When SnSe2 (space group R-3m, no. 166) is calculated with rVV10, the density is 5.559 g/cm³, the mean distance to the nearest neighbour is 2.780 Å, the lattice constant a is 3.925 Å, the lattice constant c is 18.58 Å and the mean distance from the Sn site to its 6 nearest neighbours is 2.780 Å. In the lab, SnSe2 (trigonal, P-3m1) shows a density of 6.01 g/cm³.
We ran rVV10 on CuSiSO2 (space group Pmc2_1, no. 26) and found that its density is 3.493 g/cm³, its mean distance to the nearest neighbour is 1.829 Å, its lattice constant a is 2.957 Å, its mean distance from O to its nearest neighbour is 1.651 Å and its mean distance from S to its nearest neighbour is 2.211 Å.